Calculated properties

Q: What does DFT-PBE give for GdScN2 [R-3m, rhombohedral]?
A: The theoretical density is 7.11 g/cc, the energy above the lowest-energy combination of other phases is 73 meV atom⁻¹, the cohesive energy of the solid is 6.25 eV/atom and the DOS(EF) is 0.03 per eV per atom.

Q: What does DFT-r2SCAN give for ThCr2Si2-type SrCo2Si2 [I4/mmm, tetragonal]?
A: The theoretical density is 5.26 g/cc, the energy above the lowest-energy combination of other phases is -10 meV atom⁻¹, the cohesive energy of the solid is 4.57 eV/atom and the DOS(EF) is 0.32 per eV per atom.

Q: What does DFT-r2SCAN give for ReNiIr [Ama2, orthorhombic]?
A: The theoretical density is 18.50 g/cc, the energy above the lowest-energy combination of other phases is -23 meV atom⁻¹, the cohesive energy of the solid is 6.60 eV/atom and the DOS(EF) is 0.66 per eV per atom.

Q: What does DFT-PBE give for AuAsO4 [C2/c, monoclinic]?
A: The theoretical density is 5.58 g/cc, the energy above the lowest-energy combination of other phases is -80 meV atom⁻¹ and the cohesive energy of the solid is 3.81 eV/atom.

Task: estimate the DFT-r2SCAN result for Na2S [Pnma, orthorhombic].
Answer: theoretical density 2.04 g/cc, energy above the lowest-energy combination of other phases 35 meV atom⁻¹ and cohesive energy of the solid 2.94 eV/atom
Measurements on Na2S (Fm-3m) find a density of 1.86 g/cm³ (298 K). Measurements on Na2S (antifluorite, Fm-3m) find a cohesive energy of 2.998 eV per atom.

Task: estimate the DFT-r2SCAN result for Th2(CN2)N2 [P-3m1, trigonal].
Answer: theoretical density 7.70 g/cc, energy above the lowest-energy combination of other phases -240 meV atom⁻¹ and cohesive energy of the solid 6.98 eV/atom

Q: What does DFT-r2SCAN give for MgNi2P [Pnma, orthorhombic]?
A: The theoretical density is 5.71 g/cc, the energy above the lowest-energy combination of other phases is -14 meV atom⁻¹, the cohesive energy of the solid is 4.18 eV/atom and the DOS(EF) is 0.35 per eV per atom.

Q: What does DFT-r2SCAN give for Li5Cu3Re8O32 [P2/m, monoclinic]?
A: The theoretical density is 5.75 g/cc, the energy above the lowest-energy combination of other phases is 13 meV atom⁻¹ and the cohesive energy of the solid is 5.33 eV/atom.